First-principles data

[SevenNet-0 (machine-learned potential)] Si3GeSn2 in P3m1: lowest ω_opt(Γ) (< 0 if imaginary) = 28.54 cm⁻¹
[PET-OMAD-S (machine-learned potential)] ZnGeCSe in R3m: lowest ω_opt(Γ) (< 0 if imaginary) = 72.30 cm⁻¹